Relaxed structures from a DFT study of one In atom on free-standing pristine monolayer h-BN, at 2% biaxial tension

They can include metastable forms and reference structures, such as a clean host or a free molecule. Learned potentials proposed many of the starting structures, and made any amorphous part.

A slab (B36InN36, net moment 1 μB), relaxed in r2SCAN+rVV10:
73
Lattice="15.2964 0 0 -7.6482 13.247 0 0 0 14" pbc="T T F"
N 1.274 0.752 5.527
N 3.824 0.751 5.52
N 6.372 0.751 5.521
N 8.921 0.751 5.522
N 11.47 0.751 5.522
N 14.02 0.752 5.532
B -0.001 1.489 5.527
B 2.551 1.488 5.525
B 5.098 1.487 5.523
B 7.647 1.486 5.523
B 10.195 1.487 5.525
B 12.743 1.488 5.528
N -0.001 2.959 5.525
N 2.549 2.959 5.525
N 5.098 2.959 5.525
N 7.647 2.959 5.525
N 10.196 2.959 5.526
N 12.745 2.959 5.527
B -1.277 3.695 5.526
B 1.274 3.695 5.525
B 3.824 3.695 5.526
B 6.372 3.694 5.526
B 8.921 3.694 5.527
B 11.47 3.695 5.527
N -1.276 5.166 5.526
N 1.274 5.166 5.525
N 3.823 5.167 5.525
N 6.372 5.167 5.527
N 8.921 5.167 5.528
N 11.471 5.167 5.527
B -2.551 5.902 5.526
B -0.001 5.902 5.525
B 2.548 5.902 5.525
B 5.097 5.902 5.526
B 7.647 5.901 5.529
B 10.196 5.902 5.527
N -2.551 7.374 5.525
N -0.001 7.374 5.524
N 2.548 7.374 5.524
N 5.098 7.374 5.525
N 7.647 7.374 5.53
N 10.196 7.374 5.527
B -3.825 8.11 5.525
B -1.276 8.11 5.523
B 1.273 8.11 5.523
B 3.822 8.11 5.524
B 6.371 8.108 5.528
B 8.922 8.108 5.53
N -3.825 9.582 5.519
N -1.276 9.582 5.521
N 1.273 9.582 5.521
N 3.822 9.582 5.519
N 6.372 9.582 5.529
N 8.921 9.582 5.532
B -5.097 10.319 5.519
B -2.55 10.318 5.519
B -0.001 10.318 5.521
B 2.547 10.318 5.519
B 5.094 10.319 5.518
B 7.646 10.31 5.535
N -5.096 11.789 5.502
N -2.549 11.79 5.515
N -0.001 11.79 5.52
N 2.547 11.79 5.516
N 5.093 11.789 5.502
B -6.364 12.528 5.544
B -3.823 12.526 5.513
B -1.275 12.526 5.52
B 1.273 12.526 5.52
B 3.82 12.526 5.514
B 6.361 12.527 5.542
N 7.647 11.79 5.565
In 7.649 12.181 8.498

A slab (B36InN36, net moment 1 μB), relaxed in r2SCAN+rVV10:
73
Lattice="15.2964 0 0 -7.6482 13.247 0 0 0 14" pbc="T T F"
N 1.288 0.734 5.53
N 3.836 0.734 5.527
N 6.385 0.734 5.527
N 8.934 0.734 5.527
N 11.484 0.734 5.53
B 0.018 1.479 5.543
B 2.563 1.472 5.527
B 5.111 1.471 5.527
B 7.659 1.47 5.527
B 10.207 1.47 5.529
B 12.752 1.474 5.535
N 0.013 2.946 5.502
N 2.561 2.942 5.521
N 5.111 2.942 5.526
N 7.66 2.942 5.528
N 10.209 2.942 5.53
N 12.758 2.942 5.53
B -1.261 3.68 5.519
B 1.288 3.68 5.514
B 3.836 3.678 5.524
B 6.385 3.678 5.527
B 8.933 3.678 5.529
B 11.482 3.679 5.529
N 3.836 5.15 5.522
N 6.385 5.15 5.526
N 8.934 5.149 5.528
N 11.484 5.149 5.526
N -1.263 5.15 5.519
N 1.287 5.151 5.516
B -2.538 5.886 5.524
B 0.012 5.886 5.519
B 2.561 5.886 5.52
B 5.11 5.886 5.524
B 7.659 5.885 5.527
B 10.209 5.886 5.527
N -2.538 7.357 5.524
N 0.011 7.358 5.521
N 2.561 7.357 5.52
N 5.11 7.357 5.522
N 7.66 7.357 5.526
N 10.209 7.357 5.526
B -3.813 8.093 5.526
B -1.263 8.093 5.523
B 1.286 8.093 5.521
B 3.835 8.093 5.52
B 6.385 8.093 5.524
B 8.934 8.092 5.527
N -3.813 9.565 5.526
N -1.263 9.565 5.524
N 1.286 9.565 5.521
N 3.835 9.564 5.516
N 6.385 9.564 5.521
N 8.934 9.564 5.526
B -5.087 10.3 5.526
B -2.538 10.301 5.526
B 0.012 10.301 5.524
B 2.561 10.3 5.52
B 5.109 10.299 5.513
B 7.659 10.298 5.526
N -5.087 11.773 5.525
N -2.538 11.773 5.526
N 0.011 11.773 5.525
N 2.56 11.773 5.52
N 5.107 11.77 5.502
N 7.66 11.772 5.529
B -6.36 12.508 5.527
B -3.812 12.51 5.526
B -1.263 12.509 5.526
B 1.286 12.509 5.525
B 3.835 12.506 5.519
B 6.381 12.499 5.543
N 14.033 0.734 5.565
In 14.365 0.533 8.498

A slab (B36InN36, net moment 1 μB), relaxed in r2SCAN+rVV10:
73
Lattice="15.2964 0 0 -7.6482 13.247 0 0 0 14" pbc="T T F"
N 1.276 0.729 5.529
N 3.825 0.73 5.526
N 6.374 0.73 5.526
N 8.923 0.73 5.525
N 11.471 0.729 5.527
B 0.008 1.469 5.536
B 2.552 1.466 5.528
B 5.1 1.466 5.526
B 7.648 1.466 5.526
B 10.196 1.467 5.525
B 12.741 1.474 5.545
N 0.001 2.937 5.53
N 2.55 2.937 5.53
N 5.1 2.937 5.527
N 7.649 2.937 5.525
N 10.198 2.938 5.52
N 12.747 2.942 5.504
B -1.276 3.676 5.52
B 1.277 3.675 5.529
B 3.826 3.674 5.528
B 6.375 3.674 5.526
B 8.923 3.674 5.523
B 11.472 3.675 5.514
N -1.274 5.146 5.52
N 1.276 5.145 5.527
N 3.825 5.145 5.528
N 6.374 5.145 5.525
N 8.924 5.145 5.521
N 11.473 5.146 5.516
B -2.549 5.881 5.519
B 0.001 5.881 5.525
B 2.551 5.881 5.527
B 5.1 5.881 5.527
B 7.649 5.881 5.523
B 10.198 5.881 5.52
N -2.548 7.353 5.521
N 0.001 7.353 5.525
N 2.55 7.352 5.526
N 5.1 7.352 5.526
N 7.649 7.353 5.522
N 10.199 7.353 5.52
B -3.823 8.089 5.521
B -1.274 8.089 5.524
B 1.275 8.088 5.526
B 3.825 8.088 5.527
B 6.375 8.088 5.524
B 8.924 8.088 5.52
N -3.823 9.561 5.521
N -1.274 9.561 5.524
N 1.276 9.561 5.526
N 3.825 9.56 5.527
N 6.375 9.56 5.521
N 8.924 9.56 5.516
B -5.098 10.296 5.519
B -2.549 10.296 5.523
B 0.001 10.297 5.525
B 2.55 10.295 5.526
B 5.1 10.293 5.527
B 7.65 10.294 5.513
N -5.098 11.768 5.519
N -2.549 11.769 5.524
N 0.001 11.769 5.525
N 2.55 11.768 5.524
N 5.099 11.767 5.531
N 7.652 11.765 5.501
B -6.372 12.501 5.518
B -3.823 12.504 5.524
B -1.274 12.505 5.525
B 1.275 12.505 5.525
B 3.823 12.503 5.526
B 6.379 12.494 5.544
N 14.022 0.729 5.569
In 13.686 0.541 8.499

A slab (B36InN36, net moment 1 μB), relaxed in r2SCAN+rVV10:
73
Lattice="15.2964 0 0 -7.6482 13.247 0 0 0 14" pbc="T T F"
N 3.81 0.74 5.501
N 6.356 0.741 5.515
N 8.904 0.741 5.519
N 11.452 0.741 5.515
N 13.999 0.74 5.5
B -0.03 1.478 5.541
B 2.542 1.478 5.542
B 5.083 1.477 5.512
B 7.63 1.477 5.519
B 10.178 1.477 5.519
B 12.725 1.477 5.512
N 5.081 2.949 5.52
N 7.63 2.949 5.52
N 10.179 2.949 5.521
N 12.728 2.949 5.521
N -0.019 2.95 5.53
N 2.532 2.95 5.527
B -1.296 3.686 5.527
B 1.256 3.687 5.526
B 3.808 3.686 5.524
B 6.356 3.685 5.523
B 8.904 3.685 5.522
B 11.453 3.685 5.523
N -1.294 5.157 5.526
N 1.256 5.157 5.524
N 3.806 5.157 5.524
N 6.355 5.157 5.524
N 8.904 5.157 5.524
N 11.453 5.157 5.525
B -2.569 5.893 5.526
B -0.02 5.893 5.525
B 2.532 5.893 5.524
B 5.081 5.893 5.525
B 7.63 5.892 5.525
B 10.179 5.892 5.526
N -2.568 7.365 5.526
N -0.019 7.364 5.525
N 2.531 7.364 5.524
N 5.08 7.365 5.525
N 7.63 7.365 5.526
N 10.179 7.365 5.527
B -3.843 8.1 5.526
B -1.294 8.101 5.525
B 1.256 8.101 5.524
B 3.806 8.101 5.525
B 6.355 8.1 5.526
B 8.904 8.1 5.527
N -3.843 9.572 5.526
N -1.293 9.572 5.524
N 1.256 9.572 5.523
N 3.805 9.572 5.523
N 6.355 9.572 5.525
N 8.904 9.573 5.529
B -5.117 10.306 5.528
B -2.568 10.309 5.524
B -0.019 10.309 5.523
B 2.531 10.309 5.522
B 5.08 10.309 5.523
B 7.629 10.306 5.527
N -5.118 11.78 5.529
N -2.568 11.78 5.519
N -0.018 11.78 5.52
N 2.531 11.78 5.52
N 5.08 11.78 5.518
N 7.629 11.78 5.528
B -6.392 12.508 5.533
B -3.839 12.517 5.518
B -1.292 12.517 5.519
B 1.256 12.516 5.52
B 3.805 12.517 5.518
B 6.351 12.517 5.517
N 1.256 0.741 5.563
In 1.249 1.108 8.5

A slab (B36InN36, net moment 1 μB), relaxed in r2SCAN+rVV10:
73
Lattice="15.2964 0 0 -7.6482 13.247 0 0 0 14" pbc="T T F"
N 3.827 0.729 5.511
N 6.373 0.73 5.52
N 8.922 0.73 5.522
N 11.47 0.73 5.518
N 14.016 0.729 5.505
B -0.012 1.467 5.549
B 5.1 1.466 5.519
B 7.648 1.466 5.523
B 10.196 1.466 5.522
B 12.743 1.466 5.516
N -0.002 2.939 5.539
N 2.55 2.94 5.529
N 5.098 2.938 5.523
N 7.647 2.938 5.524
N 10.196 2.938 5.524
N 12.745 2.938 5.526
B -1.279 3.675 5.533
B 1.274 3.676 5.53
B 3.826 3.676 5.526
B 6.373 3.674 5.526
B 8.922 3.674 5.525
B 11.47 3.674 5.527
N -1.276 5.146 5.531
N 1.274 5.146 5.528
N 3.824 5.146 5.526
N 6.373 5.146 5.527
N 8.922 5.146 5.527
N 11.471 5.146 5.529
B -2.552 5.882 5.53
B -0.002 5.883 5.529
B 2.55 5.883 5.527
B 5.099 5.882 5.527
B 7.648 5.881 5.528
B 10.196 5.882 5.529
N -2.551 7.354 5.529
N -0.001 7.353 5.528
N 2.549 7.354 5.527
N 5.098 7.354 5.527
N 7.647 7.354 5.529
N 10.196 7.354 5.53
B -3.825 8.089 5.53
B -1.276 8.09 5.529
B 1.274 8.09 5.527
B 3.823 8.09 5.527
B 6.373 8.089 5.528
B 8.922 8.089 5.531
N -3.825 9.561 5.53
N -1.276 9.561 5.528
N 1.273 9.561 5.526
N 3.823 9.562 5.526
N 6.373 9.562 5.528
N 8.922 9.561 5.533
B -5.099 10.295 5.533
B -2.55 10.297 5.528
B -0.001 10.298 5.526
B 2.548 10.298 5.525
B 5.097 10.298 5.526
B 7.647 10.295 5.532
N -5.1 11.769 5.536
N -2.55 11.769 5.525
N -0.001 11.769 5.524
N 2.548 11.769 5.523
N 5.097 11.769 5.521
N 7.647 11.769 5.534
B -6.375 12.497 5.543
B -3.822 12.506 5.526
B -1.275 12.506 5.524
B 1.273 12.506 5.523
B 3.822 12.506 5.521
B 6.369 12.506 5.521
N 1.274 0.73 5.575
B 2.559 1.468 5.551
In 1.253 1.16 8.495

A slab (B36InN36, net moment 1 μB), relaxed in r2SCAN+rVV10:
73
Lattice="15.2964 0 0 -7.6482 13.247 0 0 0 14" pbc="T T F"
N 1.287 0.734 5.527
N 3.836 0.734 5.526
N 6.385 0.734 5.526
N 8.935 0.734 5.53
N 14.035 0.734 5.531
B 0.014 1.472 5.527
B 2.562 1.471 5.527
B 5.11 1.47 5.527
B 7.658 1.47 5.529
B 10.202 1.474 5.534
B 12.765 1.479 5.542
N 0.012 2.942 5.521
N 2.561 2.942 5.526
N 5.111 2.942 5.527
N 7.66 2.942 5.53
N 10.209 2.942 5.53
N 12.76 2.946 5.502
B -1.262 3.68 5.513
B 1.287 3.678 5.524
B 3.836 3.678 5.526
B 6.384 3.678 5.528
B 8.933 3.679 5.529
B 11.486 3.68 5.519
N 1.286 5.15 5.521
N 3.836 5.149 5.525
N 6.385 5.149 5.527
N 8.934 5.149 5.526
N -1.263 5.151 5.515
N 11.484 5.15 5.519
B -2.537 5.886 5.519
B 0.012 5.886 5.52
B 2.561 5.886 5.523
B 5.11 5.885 5.527
B 7.659 5.886 5.527
B 10.209 5.886 5.524
N -2.538 7.358 5.521
N 0.011 7.357 5.52
N 2.561 7.357 5.521
N 5.11 7.357 5.526
N 7.66 7.357 5.526
N 10.209 7.357 5.524
B -3.812 8.093 5.523
B -1.263 8.093 5.521
B 1.286 8.093 5.52
B 3.835 8.093 5.524
B 6.385 8.092 5.526
B 8.934 8.093 5.526
N -3.813 9.565 5.524
N -1.263 9.565 5.521
N 1.285 9.564 5.516
N 3.835 9.564 5.521
N 6.385 9.564 5.526
N 8.934 9.565 5.526
B -5.087 10.301 5.525
B -2.538 10.301 5.523
B 0.011 10.3 5.519
B 2.56 10.299 5.513
B 5.11 10.298 5.526
B 7.66 10.3 5.526
N -5.087 11.773 5.526
N -2.538 11.773 5.525
N 0.011 11.773 5.519
N 2.558 11.77 5.502
N 5.111 11.772 5.529
N 7.66 11.773 5.525
B -6.361 12.51 5.526
B -3.812 12.509 5.526
B -1.263 12.509 5.524
B 1.285 12.506 5.519
B 3.831 12.499 5.543
B 6.387 12.508 5.527
N 11.484 0.734 5.564
In 11.81 0.543 8.498

A slab (B36InN36, net moment 1 μB), relaxed in r2SCAN+rVV10:
73
Lattice="15.2964 0 0 -7.6482 13.247 0 0 0 14" pbc="T T F"
In 14.333 0.543 5.502
N 14.028 0.732 8.434
N 1.283 0.732 8.468
N 3.831 0.732 8.472
N 6.38 0.732 8.472
N 8.929 0.732 8.473
N 11.479 0.732 8.47
B 0.013 1.476 8.455
B 2.558 1.47 8.472
B 5.106 1.468 8.472
B 7.654 1.468 8.472
B 10.202 1.468 8.471
B 12.747 1.471 8.465
N 0.008 2.944 8.496
N 2.557 2.94 8.477
N 5.106 2.94 8.473
N 7.655 2.94 8.472
N 10.204 2.939 8.47
N 12.754 2.939 8.469
B -1.266 3.678 8.48
B 1.283 3.678 8.485
B 3.831 3.676 8.475
B 6.38 3.676 8.473
B 8.929 3.676 8.471
B 11.477 3.677 8.471
N -1.268 5.148 8.479
N 1.282 5.149 8.482
N 3.831 5.147 8.477
N 6.38 5.147 8.474
N 8.929 5.147 8.473
N 11.479 5.147 8.473
B -2.542 5.884 8.474
B 0.007 5.884 8.479
B 2.556 5.884 8.478
B 5.105 5.883 8.476
B 7.654 5.883 8.473
B 10.204 5.883 8.473
N -2.543 7.355 8.474
N 0.006 7.355 8.477
N 2.556 7.355 8.478
N 5.105 7.355 8.477
N 7.655 7.355 8.474
N 10.204 7.355 8.473
B -3.818 8.091 8.473
B -1.268 8.091 8.475
B 1.281 8.091 8.477
B 3.83 8.091 8.478
B 6.38 8.09 8.475
B 8.929 8.09 8.473
N -3.818 9.563 8.473
N -1.268 9.563 8.474
N 1.281 9.563 8.477
N 3.83 9.562 8.483
N 6.38 9.562 8.478
N 8.929 9.562 8.472
B -5.092 10.298 8.472
B -2.543 10.299 8.473
B 0.007 10.299 8.474
B 2.556 10.298 8.479
B 5.104 10.297 8.486
B 7.654 10.296 8.472
N -5.092 11.771 8.473
N -2.543 11.771 8.472
N 0.007 11.771 8.474
N 2.555 11.771 8.479
N 5.102 11.768 8.498
N 7.655 11.77 8.467
B -6.365 12.506 8.471
B -3.817 12.507 8.472
B -1.268 12.507 8.472
B 1.281 12.506 8.474
B 3.83 12.503 8.481
B 6.375 12.497 8.456
